Simulation summary

When NbZr₃Ga₂ in No. 42 is calculated with PBEsol+DMFT, the long-time d-shell moment in the paramagnet (maximum over sites) is 0.114 μ_B, the maximum short-time (τ = 0) d-shell moment is 1.779 μ_B and the quasiparticle mass enhancement 1/Z is 1.031.
We ran PET-OMAD-S (machine-learned potential) on InGaAl₂P₄ in No. 82 and found that its ΔH_mix relative to InAlP₂ (I4̄2d) and GaAlP₂ (I4̄2d) is 6.295 meV atom⁻¹.
When Sr₂CuO₂Cl in No. 166 (with the lattice vectors of Sr₂CuO₂Br) is calculated with DD-PBE0, the computed E_g (direct) is 5.291 eV.
When VAu in P4/nmm is calculated with MACE-MPA-0 (machine-learned potential), the average volume per atom is 15.5 Å³ per atom.
When NaSnCl3 in R3c is calculated with r²SCAN, the ΔH_f is -1.52 eV per atom.
When Ti₄Pt₄Sn₃Si in No. 38 is calculated with GGA-PBEsol, the bulk modulus K is 157 GPa.
When COS in No. 160 is calculated with DFT-LDA, the computed E_g (direct) is 4.452 eV.
When LiNi₂Sb in No. 225 is calculated with r²SCAN, the average volume per atom is 13.1 Å³ per atom.
We ran r²SCAN+D3(BJ) on TaNb₂Te₆H₃ in No. 8 (remark: without LO-TO splitting) and found that its highest-frequency Γ mode without LO–TO splitting is 991 cm^-1.
When Li₂Te in No. 129 is calculated with HSE, the computed band gap E_g is 2.67 eV.
We ran r²SCAN+rVV10 on MgZn₂Se₂Te in No. 8 and found that its average volume per atom is 25.6 Å³ per atom.
We ran PET-OMat-S (machine-learned potential) on Ta₃Ti₂ in No. 139 (remark: doubtful: it relaxed to a cell whose proportions differ from the given one's by over 8%) and found that its bulk modulus K is 140 GPa.
We ran r²SCAN on Cd2ZnTe3 in P3m1 (+1% biaxial strain in the (0001) plane, other dimensions held) and found that its lowest zone-center optical phonon frequency (negative if imaginary) is 28.32 cm^-1.
We ran AM05 on Pd₇Al in No. 225 and found that its average volume per atom is 14.3 Å³ per atom.
We ran GGA-PBEsol on CsTlIn2Cl4 in P2/m and found that its average volume per atom is 33.5 Å³ per atom.
When SrGa₂B₂O₇ in No. 155 is calculated with EV93, the effective mass of electrons is 0.59 m_e.